DFT results

[PBE+D3(BJ)] MoTe4W (space group Cm), sheet, N = 3 layers (remark: doubtful): ionization potential = 4.7 eV
[DFT (PBE)] SnSiGe2O8 (space group P-1): volume = 9 Å³ per atom